Within r2SCAN, YCrOSe$_2$ in C2/m is found to have an electric field gradient V$_{zz}$ at Y of 9.53 ×10²¹ V/m², a quadrupole asymmetry parameter for yttrium of 0.18, an electric field gradient V$_{zz}$ at O of 3.44 ×10²¹ V/m², a quadrupole asymmetry parameter for oxygen of 0.07, a magnitude of the O quadrupole coupling constant of 2.13 MHz and a highest-frequency O NQR line of 0.638 MHz.
Within r2SCAN, Sr2Au3P in Fmmm is found to have an elastic shear modulus of 24.1 GPa, a Young's modulus of 64.3 GPa, a Poisson's ratio σ of 0.33, a crystallographic density D$_x$ of 9.04 g/cm³, a bulk modulus B of 59.8 GPa and a universal anisotropy index A^U of 0.43.